Task: estimate the HSE06 ΔSCF on r²SCAN+rVV10 geometries result for a surface As atom (bonded to 3 Ga, and to Zn of the adsorbate; 0.2 Å below the adsorbate-free surface's top heavy atom) beside reacted ZnEt2 (split into C2H5Zn (on As) and C2H5 (on Ga)) on bare GaAs(110) (coverage 0.74 per nm²) (remark: its lab check passed, but had no case like this; other products may be lower).
Answer: binding energy offset of the arsenic 3d5/2 photoemission peak from the substrate's own peak 0.08 eV